Simulation summary

r2SCAN gives Ag substitution for Ti at the (011) TB of C54 TiSi₂ (one impurity atom per 1.13 nm², a being the shortest cell edge and c the longest) (remark: not checked against measurements) a segregation energy from a substitutional site in bulk TiSi2 (negative if bound) (most stable site) of -0.53 eV.